With r2SCAN+rVV10, we obtain for WSeTe on Mo0.75W0.25S2 an areal binding energy of 17.9 meV/Å^2, a van der Waals gap of 3.66 angstrom and an interface dipole (ID) of -0.118 eV.

With r2SCAN+rVV10 with HSE06 band edges, we obtain for the rhombohedral NaTmS2(10-14)/α-CaF2(110) heterojunction, lattice match 2 (remark: 4f levels left out) a valence band discontinuity ΔEv (positive if higher in NaTmS2) of 4.72 eV and a conduction band discontinuity ΔEc (positive if higher in NaTmS2) of -1.61 eV.

With r2SCAN+rVV10, we obtain for fcc Cu(100) on tetragonal ZrSiS(001) a work of separation (WoS) of 1.48 J m⁻², a minimum distance across the interface d_min of 2.35 angstrom and a contact potential difference Φ(Cu) − Φ(ZrSiS) of -0.140 eV.

With r2SCAN+rVV10, we obtain for monolayer SnS2 in contact with Mo(111) (remark: the sheet didn't stay whole) an unrelaxed separation energy per unit area of 8.10 J m⁻², an equilibrium interlayer distance deq of 0.935 angstrom, a contact work function of 4.13 eV and a change in vacuum level upon adsorption of the 2D material of 1.79 eV.

Calculations on 3C-Ag(100) on rutile-type CoF2(110) with r2SCAN+rVV10 (remark: this method failed a lab check: work of separation) yield a work of separation (WoS) of 0.725 J m⁻².

With r2SCAN+rVV10 with HSE06 band edges, we obtain for FeSi-type PdGa(100) deposited on orthorhombic Ge2ON2(010) (remark: this method failed a lab check: a barrier's change between two metals on one substrate) an electron Schottky barrier of 2.11 eV and a hole Schottky barrier of 2.35 eV.

With r2SCAN+rVV10, we obtain for face-centered cubic Au(110) on monoclinic AlWO4(20-1) (remark: this method failed a lab check: work of separation) a work of separation (WoS) of 0.827 J m⁻².

With r2SCAN+rVV10, we obtain for orthorhombic GeSe(100) on rhombohedral KErS2(10-14) a work of separation (WoS) of 0.420 J m⁻², a minimum distance across the interface d_min of 2.70 angstrom and a dipole-induced potential shift at the interface of 0.456 eV.

Calculations on Fm-3m VN(100) on Fm-3m PbS(100) with r2SCAN+rVV10 with HSE06 band edges (remark: this method failed a lab check: a barrier's change between two metals on one substrate) yield a hole Schottky barrier of 1.06 eV.

Calculations on cubic ZnSe(100) on orthorhombic Sr3P4(100), lattice match 3 with r2SCAN+rVV10 yield a minimum distance across the interface d_min of 2.26 angstrom.

Calculations on the Ti3Si–a-HfO2 interface with r2SCAN with HSE06 band edges (remark: a learned potential made the glass; doubtful) yield a hole Schottky barrier of 4.27 eV.

With r2SCAN+rVV10 with HSE06 band edges, we obtain for monolayer SnS2 stacked on monolayer phosphorene (remark: unreliable, as it has next to no gap) a conduction band discontinuity ΔEc (positive if higher in SnS2) of -0.934 eV.

With r2SCAN+rVV10, we obtain for monoclinic BiSe2(10-1) on trigonal CaZn2P2(0001) a work of separation (WoS) of 0.652 J m⁻², a minimum distance across the interface d_min of 2.47 angstrom and a dipole-induced potential shift at the interface of -0.124 eV.

Calculations on tetragonal Mn2Au(001) on B2 HoHg(100) with r2SCAN+rVV10 yield a work of separation (WoS) of 3.54 J m⁻², a minimum distance across the interface d_min of 2.81 angstrom and a contact potential difference Φ(Mn2Au) − Φ(HoHg) of 1.32 eV.

With r2SCAN+rVV10, we obtain for monolayer PdSe2 in contact with Al(100) (remark: the sheet didn't stay whole) an unrelaxed separation energy per unit area of 3.22 J m⁻², an equilibrium interlayer distance deq of 1.78 angstrom, a contact work function of 4.43 eV and a change in vacuum level upon adsorption of the 2D material of 0.939 eV.

Calculations on the B3 BeTe(110)/cubic GaN(110) heterojunction with r2SCAN+rVV10 with HSE06 band edges yield a valence band discontinuity ΔEv (positive if higher in BeTe) of 1.72 eV and a conduction band discontinuity ΔEc (positive if higher in BeTe) of 1.10 eV.